DFT results

When the reaction O-H* + GaCl3 → O-GaCl2* + HCl on amorphous HfO₂ film surface with an areal OH density of 6.7/nm² (1.19 nm² periodic slab model) is calculated with ωB97M-V//r2SCAN+rVV10 (remark: r2SCAN+rVV10 missed its lab check on barriers; a lower path may exist; includes a surface proton's move; one patch of a glass that a learned potential made; the products lie above the transition state; the saddle covers only an earlier part of the step), the activation energy E_a referenced to the adsorbed state is 1.16 eV.
When the reaction C4H10N* + H2O → BuNH2 + OH* at a full inhibitor layer of butylamine (bound by BuNH2 → C4H10N* + ½ H2; 6.1 per nm²) on clean (110) surface of tungsten (1.48 nm² periodic slab model) is calculated with r2SCAN+rVV10, the lower limit on the imaginary-mode wavenumber at the TS is 130 cm⁻¹ and the zero-point energy difference between the transition state and the separated reactants is 0.06 eV.
When bis(ethylcyclopentadienyl)ruthenium adsorbed on a full inhibitor layer of (dimethylamino)dimethyl(octyl)silane (bound by SiMe2(nOct)(NMe2) → SiC12H28N* + ½ H2; 1.1 per nm²) on clean TiN(100) (1.78 nm² periodic slab model) is calculated with transition-state theory on optB88-vdW//r2SCAN+rVV10 (remark: not checked against measurements; its electronic state is in doubt; with estimated vibrations), the Arrhenius activation energy of molecular desorption at 250 °C is 0.70 eV, the log10 k_des (k_des in s⁻¹) for desorption of the intact molecule at 150 °C is 9.8, the log10 k_des (k_des in s⁻¹) for desorption of the intact molecule at 250 °C is 11.5 and the log10 k_des (k_des in s⁻¹) for desorption of the intact molecule at 350 °C is 12.5.
We ran r2SCAN+rVV10 on the reaction HfCl4 → HfCl3* + Cl* at a full inhibitor layer of butanethiol (bound by BuSH → C4H9S* + ½ H2; 5.6 per nm²), less one molecule per cell, on clean (110) surface of copper (1.08 nm² periodic slab model) (remark: not checked against measurements; the inhibitors move aside, over an unknown barrier; the top may be a constrained point on the way into the layer) and found that its E_TS − E(separated reactants) is 0.51 eV and its TS energy on the inhibited surface relative to that on the uninhibited surface, each at its best site is 2.44 eV.
We ran transition-state theory on ωB97M-V//r2SCAN+rVV10 on the reaction AlH3(NMe3) → AlH3* + NMe3 (AlH3(NMe3) = trihydrido(trimethylamine)aluminium) at a full inhibitor layer of (dimethylamino)trimethylsilane (bound by SiMe3(NMe2) + H* → SiC3H9* + C2H7N; 2.8 per nm²) on amorphous SiO2 with 4.1 OH per nm² (1.45 nm² cell, gas at 10 Pa) (remark: not checked against measurements; from a constrained structure, not a true saddle; one patch of a glass that a learned potential made; the products lie above the transition state; the slab has a lower form; with estimated vibrations) and found that its log10 of the net rate per site in s⁻¹ at 150 °C, ignoring competing reactions is -2.5, its log10 of the net rate per site in s⁻¹ at 250 °C, ignoring competing reactions is -1.3 and its log10 of the net rate per site in s⁻¹ at 350 °C, ignoring competing reactions is -0.6.
We ran r2SCAN+rVV10 on tricarbonyl(trimethylenemethane)ruthenium adsorbed on a full inhibitor layer of (dimethylamino)trimethylsilane (bound by SiMe3(NMe2) → SiC3H9* + C2H6N*; 1.1 per nm²), less one molecule per cell, on Ru(0001)-(2×2)-O (0.25 ML, hcp sites) (1.76 nm² periodic slab model) (remark: not checked against measurements) and found that its molecular adsorption energy, E(surface + molecule) − E(surface) − E(molecule) is -3.03 eV.